First-principles data

With BEEF-vdW, we obtain for CsKMg$_2$SbAs (No. 44) a bulk modulus of 17 GPa. With PBEsol, we obtain for ordered OsSi$_{0.5}$Ge$_{0.5}$ (No. 4) a bulk modulus of 219 GPa. Calculations on MgZn$_3$STe$_3$ (No. 38) with PET-MAD-S 1.6 (machine-learned potential) yield a bulk modulus of 47 GPa. Calculations on LaCu$_2$Au (No. 63) with r2SCAN yield a bulk modulus of 81 GPa. Calculations on Ra$_2$SrPo$_3$ (No. 164) with PET-MAD-S 1.6 (machine-learned potential) yield a bulk modulus of 31 GPa. With PBEsol, we obtain for Mg2ZnO3 (P2/m) a bulk modulus of 169 GPa. Calculations on TiAlNb$_2$C$_4$ (No. 12) with PET-OMat-S (machine-learned potential) yield a bulk modulus of 244 GPa. Calculations on Ba2MgAgAl4 (C2/m) with PBEsol yield a bulk modulus of 39 GPa. With PET-OMat-S (machine-learned potential), we obtain for ordered Mg$_{2.5}$Cd$_{0.5}$Ga (No. 38) a bulk modulus of 43 GPa. With PET-OMAD-S (machine-learned potential), we obtain for VW3 (Immm) a bulk modulus of 266 GPa. Calculations on Ga$_3$PAs$_2$ (No. 12) with PBEsol yield a bulk modulus of 87 GPa. Calculations on Pd2Cd3In3 (Amm2) with PET-OMat-S (machine-learned potential) yield a bulk modulus of 61 GPa.